Calculated properties

According to DFT (r2SCAN), an O atom (bonded to 3 In; 2.54 Å from the defect) at an O vacancy (charge 0; the missing O was bonded to 3 In and 1 Zn; nearest metals In at 1.7 Å, Zn at 1.8 Å, In at 2.1 Å, In at 2.6 Å and Zn at 3.5 Å) in amorphous In-Ga-Zn-O (In:Ga:Zn = 2:1:2) (remark: not checked against measurements; a learned potential made the glass; with the core hole its sign may differ) has an initial-state O 1s binding-energy shift (relative to its element's mean in the defect-free film) of -0.34 eV and an initial-state O 1s binding-energy shift (relative to the same atom without the defect) of 0.25 eV.
At the DFT (r2SCAN) level, an O atom (neighbours Ga at 1.81 Å (which has 4 O), Ga at 1.92 Å (4 O), Zn at 2.05 Å (3 O); 2.45 Å from the defect) at interstitial H (charge -1; as H on metal; nearest metals Zn at 1.6 Å, Ga at 1.9 Å, Ga at 2.9 Å, Ga at 2.9 Å and Ga at 3.0 Å) in amorphous Ga-Zn-O with Ga:Zn = 2:1 (remark: not checked against measurements; a learned potential made the glass; usually not the lowest form at this charge; without the cell's charged background, about 0.2 eV higher per unit of positive charge; with the core hole its sign may differ) shows an initial-state O 1s binding-energy shift (relative to its element's mean in the defect-free film) of -0.68 eV and an initial-state O 1s binding-energy shift (relative to the same atom without the defect) of -1.10 eV.